According to PET-MAD corrected by r²SCAN, by classical dynamics at 300 K, YScO₂ (No. 166) (temperature: 1800) has a linear thermal expansion at 300 K in dynamics under a potential corrected by DFT of 8.8 10⁻⁶/K.